First-principles data

| Formula | Symmetry | Method | Heat of formation [eV per atom] |
|---|---|---|---|
| FeTeS | Pmn21 | PBE | -0.27 |